hexagonal rhodium monoboride / DFT (PBEsol) / E<sub>f</sub> -0.40 eV per atom
WRuO4 in Cmmm, (010) surface, 3.4 Å film / PW91 / work function Φ 5.70 eV
Pd<sub>2</sub>Pt<sub>3</sub> in C2/m, monoclinic / DFT (PBEsol) / lattice parameter along the a axis 9.161 Å / unit-cell parameter b 2.753 Å / lattice parameter c 6.731 Å / mass density 17.92 g/cm3 / mean NN distance 2.732 Å / interaxial angle β in the conventional cell 119.4 degrees
CaCuO<sub>2</sub> in P4/mmm, tetragonal, Y atom occupying a Ca lattice site, site fraction 1/8 / WC / electronic density of states near the Fermi level (within about 0.4 eV) 0.173 states/eV per atom
BrClN<sub>2</sub>Zr<sub>2</sub> in R3m, rhombohedral / SevenNet-l3i5+D3(BJ) (machine-learned potential) (remark: without LO-TO splitting) / ω<sub>max</sub>(Γ) 642 cm-1
rhombohedral perovskite lanthanum gallate, (11-20) face, 8.3 Å thick layer / revPBE+D3(BJ) (remark: doubtful: it includes the strain energy of another functional's geometry) / E<sub>surf</sub> 1.60 J/m2
MoPt2-type Pt<sub>2</sub>V, (001) face, 16.8 Å thick layer / DFT (PBEsol) / E<sub>surf</sub> 2.64 J/m2
Fe<sub>2</sub>SnV in Fm-3m, cubic / WC (remark: not the ground state) / electronic density of states near the Fermi level (within about 0.4 eV) 1.005 states/eV per atom / spin polarization around the Fermi energy 45.22 % / largest on-site spin moment 0.571 μ_B
AsGa<sub>3</sub>P<sub>2</sub> in P3m1, trigonal, Si atom occupying a P lattice site (site 2 of 2), site fraction 1/8 / PET-OMat-S (machine-learned potential) / substitution energy E<sub>sub</sub> 1.37 eV
ordered Hf<sub>0.5</sub>Ti<sub>0.5</sub>O<sub>2</sub> in Pmc2<sub>1</sub>, orthorhombic / DFT (PBE) / lattice parameter along the a axis 3.903 Å / unit-cell parameter b 9.342 Å / lattice parameter c 6.210 Å
cubic Cu<sub>5</sub>Lu, Zn atom occupying a Cu lattice site (16-fold site), site fraction 1/20 / DFT (r2SCAN) / substitution energy E<sub>sub</sub> -0.35 eV
tetragonal LaC2 in I4/mmm / PBE+D3 / electronic density of states near the Fermi level (within about 0.2 eV) 0.350 states/eV per atom / Fermi-surface average of v<sub>F</sub> 7.093 10⁵ m/s